Within HSE06, Pb$_{2}$HfZrO$_{6}$ (lead hafnium zirconium oxide) (P1) (at 3 GPa) is found to have a lowest optical phonon at the zone centre (negative if imaginary) of 14.05 cm⁻¹.
Pt2Cu3Ag3 (Fmmm) was studied in PBEsol (remark: doubtful: the cell and its end members may not have kept one structure), where its energy of mixing from PtCu3 and PtAg3 in the Pm-3m structure equals 71.80 meV/atom.
intermetallic Y$_{2}$ZnNi$_{3}$ (R-3m) was studied in HSE06, where its bulk modulus equals 103 GPa.
Within PET-MAD-S 1.6 (machine-learned potential), cubic InAgFr2Cl6 (Fm-3m) is found to have a formation energy of -1.69 eV/atom.
Within r²SCAN, In$_{3}$GaS$_{2}$Se$_{4}$ (P1) is found to have a formation energy of -0.70 eV/atom.
Within AM05, intermetallic Hf$_{2}$Pt$_{3}$Al (R-3m) is found to have a volume of 16.4 Å³/atom.
Within optB88-vdW, SrAg$_{2}$P (strontium silver phosphide) (I-4m2) is found to have a density of states within about 0.2 eV of the Fermi level of 0.572 states/eV per atom and a mean Fermi velocity of 3.515 10⁵ m/s.
Within r2SCAN+SOC, SnVS$_{3}$Se (P3m1) is found to have a largest spin moment on one atom of 1.358 μB and a largest orbital moment on one atom, in size of 0.021 μB.